AgCuIn₂Se₂Te₂ [C2, #5], antimony substituting for tellurium (SbTe), substituted fraction x = 1/8
functional: hybrid DFT (HSE06)
remark: doubtful: a missing or small moment may come from starting with too little spin, or none
calculated widest gap near the Fermi level: 0.461 eV
calculated gap between filled and empty levels: 0.000 eV

ScPdIn₂ [Cmcm, #63]
functional: DFT (PBEsol)
bulk modulus: 100 GPa

Ag₂CuSnTe₄(100) slab [I4̄2m, #121], 15.3 Å thick film
functional: HISS
density of states within about 0.2 eV of the Fermi level: 0.286 states/eV per atom

Mo2Ru4CuAl [R-3m], (11-20) surface, 10.6 Å film
functional: BEEF-vdW
remark: doubtful: it includes the strain energy of another functional's geometry
surface energy: 2.51 J/m2

CaIrO3-type manganese metagermanate
functional: r2SCAN-L
remark: not the ground state
largest spin moment on one atom: 4.523 μB
lab value: MnGeO3 (orthopyroxene (enstatite type), Pbca): ordered moment = 4.04 μB (for Mn, 4.2 K, second Mn sublattice, neutron diffraction)

SrBPO5 [P3121], neutral O vacancy (next to 1 B and 1 P), 24-atom cell
functional: hybrid DFT (HSE06)
calculated widest gap near the Fermi level: 6.544 eV
calculated gap between filled and empty levels: 6.544 eV

B20 nickel monosilicide [P2₁3, #198], tin substituting for nickel (SnNi), substituted fraction x = 1/16
functional: DFT (r2SCAN)
lattice constant a: 4.612 Å
mean distance from the doped site to its 7 nearest neighbours: 2.727 Å
change in volume per atom: 8.076 %

NiSeS [R3̄m, #166], 2D slab, N = 2 layers
functional: HSE06+D3(BJ)
work function: 5.00 eV

Cu₂PdSn [Pmn2₁, #31], neutral antisite palladium on the tin sublattice (PdSn), 32-atom simulation cell
functional: hybrid DFT (HSE06)
density of states within about 0.4 eV of the Fermi level: 0.287 states/eV per atom

GeSi₈C(112̄0) slab [R3m, #160], 3.7 Å thick film
functional: hybrid DFT (HSE06)
electron affinity: 4.44 eV

Nb₄Mo₃Cr [P4/mmm, #123], vanadium substituting for niobium (8-fold site), substituted fraction x = 1/16
functional: SG4
density of states within about 0.4 eV of the Fermi level: 0.828 states/eV per atom

Pu2O2S [P-3m1], N substituting for S, 1 in 6
functional: PET-OMat-S (machine-learned potential)
substitution energy: 2.10 eV